DFT results

rock-salt LaS in Fm-3m was studied in r2SCAN+rVV10, where its rms displacement along one axis at 298 K (La) equals 0.082 Å and its rms displacement along one axis at 298 K (S) equals 0.083 Å. Cr5CuSe8 in F-43m (300 K) was studied in r²SCAN, where its cubic forces at classical thermal displacements percent of harmonic equals 20, its four phonon percent of heat carrying phonons scattering equals 6 and its tunnelling percent of conductivity equals 4.